Calculated properties

compound & symmetry & case & theory & result & measured \\
\hline
PbSnS2 & Amm2 & -0.5% (001) biaxial strain & rVV10 & theoretical band gap 0.6 eV & unstrained PbSnS2 (Pnma): optical gap = 1.05 eV \\
XeC2O4F2 & C2/m & at 0.5 GPa & rVV10 & lowest optical phonon at the zone centre (negative if imaginary) 62.05 cm⁻¹ & - \\
Be2ZnCd2SSe4 & P1 & Cm chemical order, 42% hetero-pairs & PET-MAD-S 1.6 (machine-learned potential) & volume 22 Å³ per atom & - \\
Pd5Ag2Te & I4mm & +2.4% strain applied along the [001] axis & HSE06 & volume 17 Å³ per atom & - \\
Hg4S2SeTe & I-42m & - & LDA & theoretical band gap 0.0 eV & - \\
CsKO2 & C2/c & - & HSE06 & theoretical band gap 3.4 eV & - \\
BaCaRh4In2 & P2/m & +2.4% (001) biaxial strain & r2SCAN & longest distance from In to its first shell of neighbours 2.723 Å; strain normal to the (001) plane -2.114 % & - \\
V4IrNi3 & R-3m & at 4.5 GPa & PBEsol & theoretical band gap 0.0 eV & - \\
CoCu3Al8 & C222 & - & MACE-MPA-0 (machine-learned potential) & lowest optical phonon at the zone centre (negative if imaginary) 74.21 cm⁻¹ & - \\
MoRhCo & P21/m & - & PBEsol & density of states within about 0.2 eV of the Fermi level 0.994 states/eV per atom; shear modulus (Hill average) 132.9 GPa; Young's modulus (Hill average) 346.1 GPa; Poisson's ratio (Hill average) 0.302; longitudinal speed of sound in a polycrystal 6.499 km/s; transverse speed of sound in a polycrystal 3.461 km/s & - \\
WOS & P4/nmm & - & PET-OMat-S (machine-learned potential) & volume 17 Å³ per atom & - \\
KOsOCl4 & C2/m & - & rev-vdW-DF2 & formation energy -1.2 eV per atom & - \\